DFT results

compound & system & functional & remark & common logarithm of the fraction of sites occupied by the intact molecule at equilibrium at 250 °C, disregarding reactions \\
\hline
amorphous SiO$_{2}$ with 4.1 OH per 100 Å² of surface & tetrakis(dimethylamido)molybdenum adsorbed, 1.45 nm² cell, gas at 10 Pa & transition-state theory on ωB97M-V//r2SCAN+rVV10 & not checked against measurements; one patch of a glass that a learned potential made; the slab has a lower form & -3.7 \\